DFT results

- reaction Ru(Me-amd)* + O* → Ru(CH3NC(CH2)NCH3)* + OH* on Ru(10-11), Me-amd: N,N'-dimethylacetamidinate: harmonic transition-state theory on RPBE//rev-vdW-DF2 (remark: the barrier may be too low, as DFT didn't follow the whole path) log10 k_fwd (s⁻¹ per site, unit coverages) at 200 °C 5.6, log10 k_fwd (s⁻¹ per site, unit coverages) at 300 °C 6.9, log10 k_fwd (s⁻¹ per site, unit coverages) at 400 °C 7.8, log10 of the site-normalized backward rate constant in s⁻¹ at unit coverages, 300 °C 8.8
- NH3* + Cl* → NH2* + HCl* over Mo(110) at an Cl precoverage of 5.3 per nm², 1.12 nm² cell: harmonic transition-state theory on RPBE//rev-vdW-DF2 (remark: the layer rearranges into a higher form than its reference, and a lower one may exist; a lower minimum lies just before the saddle) log10 k_fwd (s⁻¹ per site, unit coverages) at 200 °C -1.5, log10 k_fwd (s⁻¹ per site, unit coverages) at 300 °C 1.0, log10 k_fwd (s⁻¹ per site, unit coverages) at 400 °C 2.7